MoSi2 (space group I4/mmm), Pt on Mo's site at the stacking fault on (110), with a shift of 1/4[1-11] by DFT-r2SCAN -> platinum Bader net charge at the nearest site to the fault plane -1.32 e, nearest-neighbour distance of Pt at the site closest to the fault plane 2.479 Å, QTAIM charge of Pt at a site remote from the fault -1.20 e, shortest bond length of Pt in the bulk-like region away from the fault 2.635 Å, V_rel (far from the fault) 2.3 Å3